Simulation summary

According to PBEsol+D3(BJ), CH3Cl in Cmc21, orthorhombic (at p = 6 GPa) has a cell volume per atom of 8.2 Å³ per atom. According to CAM-B3LYP, Pb3SeO4I2 in Amm2, orthorhombic has a cell volume per atom of 22.8 Å³ per atom. At the rev-vdW-DF2 level, ordered Ge0.375Si0.625 in P-4m2, tetragonal shows a cell volume per atom of 21.5 Å³ per atom. At the r2SCAN meta-GGA level, Pt2CoNi in C2/m, monoclinic shows a cell volume per atom of 13.5 Å³ per atom. At the r2SCAN+SOC level, BaMg2Pb3S6 in C2/m shows a cell volume per atom of 24.7 Å³ per atom. At the PET-OMat-S (machine-learned potential) level, NaInZrSe3 in P21/m shows a cell volume per atom of 26.3 Å³ per atom. At the r2SCAN meta-GGA level, Mg2HgZnS4 in R3m, rhombohedral shows a cell volume per atom of 22.7 Å³ per atom. At the DFT-LDA level, InGaPSb in P3m1, trigonal shows a cell volume per atom of 26.1 Å³ per atom. According to DFT (PBEsol), Be2Sn2PAs3 in C2, monoclinic has a cell volume per atom of 21.3 Å³ per atom. According to BEEF-vdW, GeSi6C in R3m, rhombohedral (+1.6% [1-100] uniaxial strain) has a cell volume per atom of 18.6 Å³ per atom. According to r2SCAN meta-GGA, Fr5HBr4 in I4/m has a cell volume per atom of 49.1 Å³ per atom. At the mBEEF level, ScPdAgZn in F-43m, cubic shows a cell volume per atom of 16.7 Å³ per atom. At the r2SCAN meta-GGA level, InAl2As2Sb in Cm, monoclinic shows a cell volume per atom of 26.7 Å³ per atom. At the r2SCAN meta-GGA level, Heusler TiCo2Ge ((110)-plane biaxial strain: -1%) shows a cell volume per atom of 12.1 Å³ per atom. At the DFT-LDA level, InAlBAs3 in Pmn21, orthorhombic shows a cell volume per atom of 20.3 Å³ per atom. At the r2SCAN+D4 level, Bi4Se4I3Cl in Cm, monoclinic shows a cell volume per atom of 34.3 Å³ per atom.